Computed values

Formula & Space group & System & Theory & Remark & Result \\
\hline
Mg2Y3Sn & P-3m1 & - & DFT (PBEsol) & - & density of states within about 0.2 eV of the Fermi energy 0.746 states/eV per atom; Voigt–Reuss–Hill shear modulus 28.59 GPa; VRH-averaged elastic modulus E 72.96 GPa; elastic tensor component C$_{11}$ 111.6 GPa; elastic tensor component C$_{12}$ 34.28 GPa; elastic tensor component C$_{13}$ 18.51 GPa \\
FeAlGe & I4mm & - & WC & - & density of states within about 0.2 eV of the Fermi energy 0.263 states/eV per atom; Fermi velocity averaged over the Fermi surface 4.366 10⁵ m/s; spin polarization near E$_F$ 65.43 %; largest atomic spin magnetic moment 1.123 μB \\
TaV2Si6 & C222 & +1.5% biaxial strain in the (001) plane & vdW-DF3-opt2 & - & density of states within about 0.2 eV of the Fermi energy 0.476 states/eV per atom; energy relative to the unstrained structure 7.098 meV/atom; half-trace of the in-plane stress tensor (compression negative) 5.544 GPa \\
SrRu2Se6 & P-31m & - & SOGGA11 & - & density of states within about 0.2 eV of the Fermi energy 0.292 states/eV per atom; Voigt–Reuss–Hill shear modulus 34.36 GPa; VRH-averaged elastic modulus E 89.79 GPa; elastic tensor component C$_{11}$ 136.4 GPa; elastic tensor component C$_{12}$ 79.10 GPa; elastic tensor component C$_{13}$ 44.64 GPa \\
HfZrI4Cl2 & C2 & +2% biaxial strain in the (001) plane & optB88-vdW & doubtful & density of states within about 0.2 eV of the Fermi energy 0.499 states/eV per atom \\
AgNbS$_3$ & P2$_1$/m & - & DFT-LDA & - & density of states within about 0.2 eV of the Fermi energy 0.100 states/eV per atom \\
Hf$_2$TiSi$_2$ & C2/m & - & r2SCAN+rVV10 & - & density of states within about 0.2 eV of the Fermi energy 0.555 states/eV per atom \\
Hf2V3Rh & R-3m & - & AM05 & - & density of states within about 0.2 eV of the Fermi energy 0.712 states/eV per atom \\